Simulation summary

crystal	system	method	remark	Hf 4f7/2 relative binding energy (substrate line set to zero) [eV]
hydroxylated monoclinic HfO2(-111) surface (2.3 terminal OH/nm², 2.3 bridging OH/nm²)	surface Hf atom (bonded to 6 O, and to I of the adsorbate; 1.6 Å below the adsorbate-free surface's top heavy atom; one of 3 alike) beside intact adsorbed TiI4, adsorbed at an areal density of 0.76/nm²	HSE06 ΔSCF on r2SCAN+rVV10 geometries	its lab check passed, but had no case like this; a bond of the surface opens; less sure for a transition metal in a compound	0.18